First-principles data

Formula & Symmetry & Theory & Remark & Result \\
\hline
BiLi$_{2}$Te$_{4}$Y & P2/m, #10 & rev-vdW-DF2 & - & hole eff. mass (directional harmonic avg.) 0.231 m₀; Hill-averaged shear modulus G$_{H}$ 20.88 GPa; polycrystalline Young's modulus (Hill) 52.26 GPa; isotropic Poisson ratio (VRH) 0.251; longitudinal sound speed in the polycrystalline material 3.289 km/s \\
AlAuIn$_{2}$O$_{6}$ & P$\bar{1}$, #2 & DFT (r2SCAN) & doubtful & hole eff. mass (directional harmonic avg.) 1.976 m₀ \\
GeO$_{6}$Sc$_{2}$Sn & R3, #146 & DFT-PBEsol & - & hole eff. mass (directional harmonic avg.) 2.126 m₀; Hill-averaged shear modulus G$_{H}$ 51.10 GPa; polycrystalline Young's modulus (Hill) 138.1 GPa; elastic stiffness constant C$_{11}$ 249.2 GPa; elastic stiffness constant C$_{12}$ 162.4 GPa \\
LiNaO$_{4}$Se & I$\bar{4}$, #82 & DFT (r2SCAN) & doubtful & hole eff. mass (directional harmonic avg.) 7.617 m₀ \\
Au$_{4}$Cs$_{3}$I$_{2}$Rb$_{3}$ & C2/m, #12 & rev-vdW-DF2 & doubtful & hole eff. mass (directional harmonic avg.) 1.694 m₀ \\
Au$_{2}$GeMnS$_{4}$ & I$\bar{4}$, #82 & HISS & - & hole eff. mass (directional harmonic avg.) 0.915 m₀; maximum local spin moment 4.515 μB \\
MgO$_{5}$SiSn & Cc, #9 & DFT-PBEsol & doubtful & hole eff. mass (directional harmonic avg.) 3.423 m₀ \\
AuCl$_{2}$K & R$\bar{3}$m, #166 & mTASK & doubtful & hole eff. mass (directional harmonic avg.) 3.562 m₀ \\
AsNbRu & F$\bar{4}$3m, #216 & MS2 & - & hole eff. mass (directional harmonic avg.) 0.619 m₀ \\
CsNa2As & Fm-3m & SCAN & - & hole eff. mass (directional harmonic avg.) 0.296 m₀ \\
K3Ta2SbO9 & P-3m1 & DFT (r2SCAN) & doubtful & hole eff. mass (directional harmonic avg.) 1.381 m₀ \\
InIrMgZr & F$\bar{4}$3m, #216 & DFT-PBEsol & - & hole eff. mass (directional harmonic avg.) 0.562 m₀; Hill-averaged shear modulus G$_{H}$ 52.61 GPa; polycrystalline Young's modulus (Hill) 140.5 GPa; elastic stiffness constant C$_{11}$ 169.0 GPa; elastic stiffness constant C$_{12}$ 128.4 GPa \\